{"formula": "C₂₈H₂₂O₂S₄", "sg": "P2₁/c, monoclinic", "case": "external pressure of 1.5 GPa", "xc": "r2SCAN+D3(BJ)", "wavenumber of the lowest-lying optical phonon at the Brillouin zone centre (negative if imaginary) [cm^-1]": 18.57}
{"formula": "MgHg₃SeTe₃", "sg": "P3m1, trigonal", "xc": "PBEsol", "wavenumber of the lowest-lying optical phonon at the Brillouin zone centre (negative if imaginary) [cm^-1]": 17.90}
{"formula": "CoPtAl₆", "sg": "P6̄m2, hexagonal", "xc": "EAM (force field)", "wavenumber of the lowest-lying optical phonon at the Brillouin zone centre (negative if imaginary) [cm^-1]": -27.13}
{"formula": "LuIrAl", "sg": "P6̄2m, hexagonal", "case": "-2.4% (0001) biaxial strain", "xc": "PBEsol", "wavenumber of the lowest-lying optical phonon at the Brillouin zone centre (negative if imaginary) [cm^-1]": 79.02}
{"formula": "Mg₂NiO₃", "sg": "P3̄m1, trigonal", "xc": "SevenNet-l3i5 (machine-learned potential)", "wavenumber of the lowest-lying optical phonon at the Brillouin zone centre (negative if imaginary) [cm^-1]": 169.8}
{"formula": "scandium sesquioxide (Sc₂O₃)", "sg": "R3̄c, rhombohedral", "xc": "PBEsol", "wavenumber of the lowest-lying optical phonon at the Brillouin zone centre (negative if imaginary) [cm^-1]": 205.4, "relative permittivity εr (electronic contribution, averaged over directions)": 4.827, "static refractive index n(0) averaged over directions": 2.197, "double refraction (ne − no)": -0.083, "measured": "Sc2O3 (Ia-3): electronic permittivity = 4 (square of refractive index); Sc2O3 (cubic, Ia-3): refractive index = 1.9943 (at 589 nm)"}
{"formula": "Y₃Pd₃Al₂Cd", "sg": "Amm2, orthorhombic", "xc": "PET-OMat-S (machine-learned potential)", "wavenumber of the lowest-lying optical phonon at the Brillouin zone centre (negative if imaginary) [cm^-1]": 75.69}
{"formula": "VMoRh10", "sg": "Imm2", "xc": "SevenNet-0 (machine-learned potential)", "wavenumber of the lowest-lying optical phonon at the Brillouin zone centre (negative if imaginary) [cm^-1]": 90.05}
{"formula": "BeSiAs₂", "sg": "Amm2, orthorhombic", "xc": "PET-OMat-S (machine-learned potential)", "wavenumber of the lowest-lying optical phonon at the Brillouin zone centre (negative if imaginary) [cm^-1]": 78.50}
{"formula": "CoIr2Pd3", "sg": "R32", "xc": "SevenNet-0 (machine-learned potential)", "wavenumber of the lowest-lying optical phonon at the Brillouin zone centre (negative if imaginary) [cm^-1]": 67.18}
{"formula": "C₁₂H₄I₄O₂S₄", "sg": "P1̄, triclinic", "case": "external pressure of 4 GPa", "xc": "rVV10", "wavenumber of the lowest-lying optical phonon at the Brillouin zone centre (negative if imaginary) [cm^-1]": 50.12}
{"formula": "Au₃PS₄", "sg": "P4̄3m, cubic", "xc": "PBEsol", "wavenumber of the lowest-lying optical phonon at the Brillouin zone centre (negative if imaginary) [cm^-1]": -26.92}